Computed values

r²SCAN ΔSCF run on sandwich of non-crystalline Al2O3 between TaN(001) slabs (oxygen content raised by 4.8 atoms per nm²), O atom (bonded to 2 Al at 1.72 to 1.74 Å with an angle of 123°; 4.3 Å into the amorphous Al2O3 from the electrode's outer plane) in a stack (remark: atoms' shifts narrowly missed their lab check; one small model of the interface; the stack has a lower, rebuilt form; the oxide's binding energies are probably too high) finished: O 1s binding energy relative to the Fermi level, calibrated to one measured line = 530.80 eV
LAK on r²SCAN geometries run on amorphous InGaZnO4 of low density (5.53 g/cm³), O atom (bonded to 1 Ga and 2 Zn at 1.84 to 1.91 Å) (the higher in coupling of 2 such), defect-free, quenched sample 3 (remark: such values missed their lab check; a learned potential made the glass) finished: electric quadrupole coupling constant C_Q of the O-17 nucleus = 4.73 MHz
r²SCAN+rVV10 run on unsupported (001) nanosheet of 6 cation layers taken from the θ polymorph of Al2O3 (C2/m), Miller indices referred to a 11.8 × 2.9 × 5.6 Å cell, 2×1 surface cell, 3 HF adsorbed per 34 Å² cell on each surface (remark: not checked against measurements) finished: cation layer 1–2 spacing (surface layer = 1, avg. of both sides) = 2.608 Å, cation layer 2–3 spacing (surface layer = 1, avg. of both sides) = 2.840 Å, cation layer 3–4 spacing (surface layer = 1, avg. of both sides) = 2.605 Å
DFT (PBEsol) run on wurtzite BeO in P63mc, interstitial C, in the lowest form on its migration path (remark: a rival form or path lies close; not checked against measurements) finished: minimum principal component of the elastic dipole tensor, charge state -2, Fermi level at the valence band maximum (positive for expansion) = 15.2 eV, intermediate principal value of the elastic dipole tensor (positive = expansive) for charge state -2, Fermi level at the VBM = 26.5 eV, largest elastic dipole eigenvalue at charge -2, Fermi energy at the valence-band maximum (positive if the lattice expands) = 36.8 eV
DFT (PBEsol) run on zinc-blende InAs in F-43m, B on As's site, charge -2 finished: B-In bond length (4 nearest In atoms) = 2.28 Å
B2GP-PLYP-D3(BJ)//ωB97X-D3(BJ) run on WCl5⁻ formation through loss of neutral NCO in DEA to gaseous WCl5(NCO) (remark: not checked against measurements) finished: 0 K thermochemical limit for the reaction = -0.29 eV
r²SCAN+rVV10 run on SiO2 (amorphous, surface OH: 4.1 nm⁻²), band of the Si-O stretch of OH bonded to Si (mixed with the bend of OH bonded to Si; wag of SiH2 bonded to two O; the lower in wavenumber of 2 such; one mode per cell) at the reacting site after the step O-H* + O-SiH3* → (O)2SiH2* + H2 (earlier: SiH3(NiPr2) binds at O-H and loses NiPr2 as HNiPr2), A_cell = 1.5 nm² (remark: not checked against measurements; one small patch, and a learned potential made the glass; the product may have lower forms) finished: infrared intensity per cell for polarization perpendicular to the surface = 83 km/mol
ωB97X-D3(BJ) run on gaseous MoCpH(CO)2, name: dicarbonyl(cyclopentadienyl)hydridomolybdenum (remark: a ground state's spin is unsure) finished: Mo Hirshfeld charge = 0.36 e, net Hirshfeld charge on the C₅H₅ ligand = -0.04 e, Hirshfeld charge of the monatomic H ligand on the Mo center = -0.07 e, Hirshfeld fragment charge of each CO ligand = -0.13 e